First-principles data

With LAK on r2SCAN geometries, we obtain for an O atom (bonded to 2 In and 1 Ga; 2.99 Å from the defect) at an O vacancy (charge +2; the missing O was bonded to 1 In, 1 Ga and 1 Zn; nearest metals In at 1.9 Å, Zn at 2.0 Å, Ga at 2.5 Å, Ga at 3.1 Å and Ga at 3.3 Å) in a-InGaZnO₄ (cooling rate 270 K/ps) (remark: such values missed their lab check; a learned potential made the glass; the sign means little, as η is near 1) a nuclear quadrupole coupling constant C_Q of ¹⁷O of -4.35 MHz.